Calculated properties

Crystal & Symmetry & System & Theory & Remark & Result \\
\hline
amorphous mixed oxide of indium, gallium and zinc in the atomic proportions 3:1:2 & - & O atom (bonded to 2 In and 2 Zn; 3.26 Å from the defect) at an O vacancy holding one H (charge -1; as H on metal; the missing O was bonded to 2 In and 1 Ga; nearest metals In at 2.0 Å, In at 2.3 Å, Ga at 2.4 Å, Ga at 3.0 Å and Zn at 3.5 Å) & HSE06 on r²SCAN geometries & such values missed their lab check; a learned potential made the glass; metals trap two of the electrons, and in HSE06 such forms are almost never as stable as charge +1 & ¹⁷O quadrupole coupling constant (C_Q) -3.38 MHz \\
monoclinic Hf0.5Zr0.5O2, space group P21/c, doped with lanthanum (6.25% of cation sites) and containing 1.56% compensating oxygen vacancies & - & on a (001) polar-phase template at +1% epitaxial strain, in its own energetically favored orientation, one Hf15Zr15La2O63 quasirandom configuration & r²SCAN+rVV10 & - & average Bader charge per La atom 2.14 e; average Bader charge per Hf atom 2.72 e; average Bader charge per Zr atom 2.68 e; average Bader charge per O atom -1.35 e \\
half-Heusler MgPtSb & F-43m & averaged over orientations, single crystal with fully diffuse surfaces & r²SCAN + a Boltzmann size-effect model & not checked against measurements; its bulk resistivity comes from a calculation that missed its lab check & ρ_film (5 nm, 295 K) 22.5 micro-ohm cm; ρ_film (10 nm, 295 K) 17.1 micro-ohm cm; ρ_film (20 nm, 295 K) 14.3 micro-ohm cm; ρ_film (50 nm, 295 K) 12.6 micro-ohm cm \\
amorphous HfO2 with 6.7 OH/nm² & - & hexafluoroacetylacetone (enol) adsorbed, slab cell with a surface area of 1.19 nm² & transition-state theory on r²SCAN+rVV10 & not checked against measurements; one patch of a glass that a learned potential made & Arrhenius desorption activation energy of the intact molecule at 250 °C 1.08 eV; log10 of the pre-exponential factor for molecular desorption in s⁻¹ at 250 °C 18.1; log10 of the molecular desorption rate constant in s⁻¹ at 150 °C 5.1; log10 of the molecular desorption rate constant in s⁻¹ at 250 °C 7.6; log10 of the molecular desorption rate constant in s⁻¹ at 350 °C 9.3; log10 of the molecular desorption rate constant in s⁻¹ at 450 °C 10.4 \\
low-density amorphous InGaZnO4 (4.75 g/cm³) & - & O vacancy holding one H (charge 0; as H on metal; the missing O was bonded to 2 Ga and 1 Zn; nearest metals Zn at 1.7 Å, Ga at 1.7 Å, Ga at 2.7 Å, Ga at 3.6 Å and In at 3.8 Å) & hybrid DFT (HSE06) & not checked against measurements; a learned potential made the glass; it may ionize in a larger cell & energy with respect to the mean of the two adjacent charge states (positive means this state is never stable) 0.33 eV \\
gas-phase ion-pair formation e⁻ + Cu(NHMe) → Cu⁻ + NHMe⁺ (rearranged) + e⁻ & - & - & PBE0-D3(BJ)//ωB97X-D3(BJ) & not checked against measurements & minimum energy thermochemically required for the reaction at 0 K 6.99 eV \\
cubic BAs & F-43m & F on As's site, neutral, F relaxed off the site, 1e20 defects/cm³ & HSE06 (partly with r²SCAN force constants) + T-matrix and Boltzmann transport & the same calculation in r2SCAN missed its lab check; from a small supercell, whose images affect the defect strongly & lattice thermal conductivity κL at 200 K 135 W/mK; lattice thermal conductivity κL at 400 K 83.6 W/mK; lattice thermal conductivity κL at 600 K 67.7 W/mK \\
Sn substituting for Al at the Σ5 (310)[001] symmetric tilt grain boundary in θ-CuAl2 & - & substituting for Al 2.2 Å from the boundary plane, one solute atom per 0.91 nm² & DFT (r2SCAN) & not checked against measurements & segregation energy relative to a substitutional site in bulk CuAl2 (negative = favorable segregation) -0.02 eV \\
alpha-quartz silicon dioxide & P3221 & magnesium dopant on a silicon site, N↑ − N↓ equivalent to 1 μB at q = +1 and 0 μB at q = 0 & HISS & it has rearranged away from the named sites; the same atoms are lower as another defect; the carrier changes its orbital on the way; such barriers missed their lab check, and real ones can be far lower & Marcus barrier for hole capture in charge state 0 0.00 eV \\
Cl at the Σ7 symmetric tilt grain boundary with [0001] tilt axis and (21-30) boundary plane in hcp Ru & - & Γ = 1/0.61 atoms/nm² & RPBE & only its sign in r2SCAN was checked against measurements; the host has moments that may be an artifact & ΔW_sep per solute atom (Rice-Wang), solute at the most stable site of either fracture surface, negative for embrittlement -4.49 eV \\
dissociation of adsorbed CH2 into CH* and H* on Si-terminated TaSi2(10-12) & - & - & optB88-vdW//rev-vdW-DF2 & not checked against measurements; the surface itself rearranges & surface reaction energy ΔE, each adsorbate in its own cell -0.14 eV \\
clean W(110) & - & surface W atom (bonded to 10 W, and to 2 C of the adsorbate; 0.1 Å above the adsorbate-free surface's top heavy atom) beside the adsorbed product of the step CoCp(CO)2 → Co(C5H5)(CO)* + CO*, areal coverage of 0.88 per square nanometer & PBEsol ΔSCF on r²SCAN+rVV10 geometries & its lab check passed, but had no case like this; the product may have lower forms & W 4f7/2 core-electron binding energy (CEBE) from EF on a scale anchored to one measured line 31.27 eV; W 4f7/2 core-level shift with respect to the substrate line -0.13 eV \\